Calculated properties

Si, zinc in an interstitial position (Zn(i)), charge +1, spin 1/2, about Td symmetry, nucleus: Si with 4 Si at 2.36 Å, 7.08 Å from the atom with the most spin, mean of 4 alike
functional: DD-PBE0 on HSE06 geometries
remark: probably depends on the cell's size
spin density integrated over the atom's Voronoi cell: 0.001 electrons

4H-SiC, manganese atom occupying a silicon lattice site (Mn(Si)), 4H polytype, charge -1, spin 2, on the quasi-cubic site of Si, about Cs symmetry, nucleus: Si with 4 C at 1.83 to 1.90 Å, 3.09 Å from the atom with the most spin, mean of 2 alike, the higher in isotropic coupling's size of 2 such
functional: r2SCAN on HSE06 geometries
spin density integrated over the atom's Voronoi cell: 0.025 electrons

m-HfO2, hafnium–oxygen divacancy (V(Hf)–V(O)), charge -1, spin 1/2, on the O site with 3 Hf at a mean 2.08 Å, about C1 symmetry, nucleus: Hf with 7 O at 2.01 to 2.26 Å, 2.12 Å from the atom with the most spin
functional: PBEsol on HSE06 geometries
remark: this charge is never the stable one
spin density integrated over the atom's Voronoi cell: -0.009 electrons